{"compound": "amorphous InGaZnO4 with a low mass density of 5.53 g cm⁻³", "system": "O atom (bonded to 1 In and 2 Ga; 2.99 Å from the defect) at an O vacancy (charge 0; the missing O was bonded to 1 In and 2 Ga; nearest metals Ga at 1.6 Å, In at 1.7 Å, Ga at 2.5 Å, Zn at 3.0 Å and Ga at 3.5 Å)", "method": "HSE06 on r²SCAN geometries", "remark": "such values missed their lab check; a learned potential made the glass", "quadrupole coupling C_Q of ¹⁷O [MHz]": 3.85}